r2SCAN predicts that rhombohedral Y3AlO6 (R-3) (at 600 K) has a lattice thermal conductivity of 4.6 W m-1 K-1, a phonon thermal conductivity of the isotopically pure crystal of 4.6 W m-1 K-1, a polycrystalline lattice thermal conductivity (100 nm grain size) of 3.5 W m-1 K-1, a lattice thermal diffusivity of 1.6 mm²/s, a volumetric specific heat at constant volume of 2.96 MJ/(m³ K) and a heat-capacity-weighted phonon–phonon linewidth in per cent of frequency of 3.8.

r2SCAN+U predicts that monoclinic LaV(PO4)2 (C2) (at 300 K) has a lattice thermal conductivity of 3.0 W m-1 K-1, a phonon thermal conductivity of the isotopically pure crystal of 3.0 W m-1 K-1, a polycrystalline lattice thermal conductivity (100 nm grain size) of 2.3 W m-1 K-1, a lattice thermal diffusivity of 1.4 mm²/s, a volumetric specific heat at constant volume of 2.17 MJ/(m³ K) and a heat-capacity-weighted phonon–phonon linewidth in per cent of frequency of 2.9.